DFT results

formula  space group  case  theory  remark  result
sapphire (aluminium oxide)  -  Ca_{Al}-Hf_{Al}, net charge -2 e  r²SCAN  -  Bader partial charge q on one oxygen atom lying 1.3 Å from the defect center -1.53 e; Bader partial charge q on one oxygen atom lying 1.6 Å from the defect center -1.55 e; Bader partial charge q on one oxygen atom lying 2.2 Å from the defect center -1.61 e; Bader partial charge q on one oxygen atom lying 2.6 Å from the defect center -1.62 e; Bader partial charge q on one oxygen atom lying 2.7 Å from the defect center -1.64 e; Bader partial charge q on one aluminum atom lying 2.8 Å from the defect center 2.50 e
α-cristobalite SiO2(101) with 4.9 single silanols per nm²  -  surface O atom (bonded to Si, and to W of the adsorbate; 0.3 Å below the adsorbate-free surface's top heavy atom) beside the adsorbed product of the step O-WCl4* + H2S → O-WCl3(SH)* + HCl (earlier: WCl5 binds at O-H and loses Cl as HCl), coverage 0.61 per nm²  r2SCAN on r2SCAN+rVV10 geometries  the product may have lower forms  ground-state Bader charge of O -1.28 e; Bader charge of O with the core hole (hole charge included) -0.79 e
bare hexagonal La2O3(0001)  -  O atom (bonded to C, and to La of the surface; accepting an H bond from O) of intact adsorbed hexafluoroacetylacetone (enol), coverage 0.83 per nm²  r2SCAN on r2SCAN+rVV10 geometries  a little less sure, as it converged slowly  Bader charge of O with the core hole (hole charge included) -0.73 e; core-hole-induced increase in the adsorbate's Bader electron count (overestimates CT) 0.21
hydroxylated (001) surface of monoclinic HfO₂ with 7.6 bridging OH groups per nm²  -  surface O atom (bonded to 2 Hf, and to Al of the adsorbate; 0.6 Å below the adsorbate-free surface's top heavy atom) beside the adsorbed product of the step O-H* + AlMe2Cl → O-AlMeCl* + CH4, θ = 0.95 nm⁻²  r2SCAN on r2SCAN+rVV10 geometries  the product may have lower forms  ground-state Bader charge of O -1.45 e; Bader charge of O with the core hole (hole charge included) -0.85 e
monoclinic zirconium oxide  No. 14  La_{Zr}-Y_{Zr}, net charge 0 e  r²SCAN  -  Bader partial charge q on one oxygen atom lying 1.4 Å from the defect center -0.74 e; Bader partial charge q on one oxygen atom lying 2.0 Å from the defect center -1.34 e; Bader partial charge q on one oxygen atom lying 2.2 Å from the defect center -1.34 e; partial charge q from Bader analysis of one O atom 2.7 Å away from the defect center, the lower in signed value of 2 types there -1.34 e; net Bader charge of one oxygen atom located 2.7 Å from the center of the defect, for the higher-valued of 2 kinds of site there -0.77 e; Bader partial charge q on one zirconium atom lying 3.0 Å from the defect center 2.65 e